DFT results

- triclinic C₁₀H₁₀Br₂HgN₆O₂ [P1̄]: r²SCAN+rVV10 magnitude of e²qQ/h at the Br site 235 MHz, highest ν_NQR(Br) 122 MHz
- tetragonal RaCoCm₂S₅ [I4/mcm]: r2SCAN meta-GGA density of states effective mass for electrons 1.2 m_e, Nc at 300 K 3.2e+19 cm^-3, E(next same-spin CB) − E(lowest CB) 0.47 eV, effective mass of holes 0.85 m_e, m*_DOS,h 0.82 m_e, hole effective density of states (Nv) at 300 K 1.9e+19 cm^-3
- Cs2Ni(NO3)4 [P-1]: r²SCAN+U mean atoms-in-molecules (AIM) charge on Cs 0.94 e, mean atoms-in-molecules (AIM) charge on Ni 1.37 e, mean atoms-in-molecules (AIM) charge on N 0.89 e, mean atoms-in-molecules (AIM) charge on O -0.57 e
- orthorhombic Fe₂RhPt₅ [Pbam]: r2SCAN meta-GGA N(EF) including spin-orbit coupling 0.62 per eV per atom, cohesive energy per atom with spin-orbit coupling (SOC) 5.29 eV atom⁻¹
- tetragonal Mg₂AgAu₂ [P4/mbm]: r2SCAN meta-GGA partial DOS of Ag 4d states at EF per eV and Ag atom 0.033, partial DOS of Au 5d states at EF per eV and Au atom 0.041
- monoclinic Tl₂Mn₃Br₈ [C2/m]: r²SCAN+U+rVV10 shifted to the HSE06 gap threshold energy for direct absorption of 1 per micrometer 4.49 eV, calculated energy difference ΔE (absorption onset minus band gap) 0.19 eV, threshold energy for direct absorption of 10 per micrometer 4.75 eV, linear absorption coefficient (direct transitions, 589 nm) 0.00 per μm, ideal solar conversion efficiency of a 0.5 micron thick PV cell without phonon-assisted absorption 0.0 %
- rhombohedral CaY₃Rh₈ [R3m]: r2SCAN meta-GGA interband imaginary permittivity ε″ at 0.5 eV 56, interband imaginary permittivity ε″ at 0.75 eV 65, interband imaginary permittivity ε″ at 1 eV 58, interband imaginary permittivity ε″ at 1.25 eV 52, interband imaginary permittivity ε″ at 1.5 eV 53, interband imaginary permittivity ε″ at 2 eV 20
- rhombohedral Ca₂Al₃Sn [R3̄m]: r2SCAN meta-GGA bare plasma frequency ωpl 5.00 eV, root mean square (RMS) electron velocity on the Fermi surface 7.37 ×10⁵ m/s, λ × ρ0 15.4 ×10⁻¹⁶ Ω m², smallest intraband plasma frequency 4.99 eV, maximum plasma energy ħω_p 5.04 eV, resistivity × MFP along the best axis 15.0 ×10⁻¹⁶ Ω m²
- monoclinic CaLaMnNbO₆ [Pc]: r²SCAN+U density of states effective mass for electrons 4.1 m_e, Nc at 300 K 2.1e+20 cm^-3, E(next same-spin CB) − E(lowest CB) 0.03 eV, effective mass of holes 5.9 m_e, m*_DOS,h 11 m_e, hole effective density of states (Nv) at 300 K 8.6e+20 cm^-3
- rhombohedral Y₅S₄ [R3̄m]: r2SCAN meta-GGA Y–S nearest-neighbor distance 2.73 angstrom
- C16H15N3O6 [P1]: r²SCAN+rVV10 shifted to the HSE06 gap real part of the refractive index at 589 nm with the electric field 47° off the a axis 1.55, refractive index n at 38° from [010] (λ = 589 nm) 2.23, refractive index at 43° from [001] at a wavelength of 589 nm 2.52
- tetragonal Y₂Ni₃AlSi₄ [P4̄m2]: r2SCAN meta-GGA density of states at the Fermi energy 0.31 per eV per atom